| formula | symmetry | case | theory | result |
|---|---|---|---|---|
| Y3ZrN4 (110) surface | Cmmm, orthorhombic | terminated by half a layer of Y over 2 N | r2SCAN | outer atoms move out from slab middle (Y) -0.18 Å |
| LaPt (110) surface | Cmcm, orthorhombic | terminated by Pt over La | r2SCAN | outer atoms move out from slab middle (Pt) -0.31 Å |